First-principles data

GaZnPdMg2 [P21/m]; DFT (r2SCAN); ⟨V_Bader⟩(Mg): 6.5 Å³; ⟨V_Bader⟩(Pd): 29.9 Å³; ⟨V_Bader⟩(Zn): 22.9 Å³; ⟨V_Bader⟩(Ga): 19.1 Å³
Ag3SiS4 [Pmn21]; DFT (r2SCAN); ⟨V_Bader⟩(Ag): 21.1 Å³; ⟨V_Bader⟩(Si): 5.8 Å³; ⟨V_Bader⟩(S): 25.8 Å³
Ag2TeSe3 [Cc]; r2SCAN+rVV10; ⟨V_Bader⟩(Ag): 19.3 Å³; ⟨V_Bader⟩(Te): 23.3 Å³; ⟨V_Bader⟩(Se): 24.9 Å³
Au5RhY6 [Immm]; DFT (r2SCAN); ⟨V_Bader⟩(Y): 15.4 Å³; ⟨V_Bader⟩(Rh): 28.6 Å³; ⟨V_Bader⟩(Au): 29.9 Å³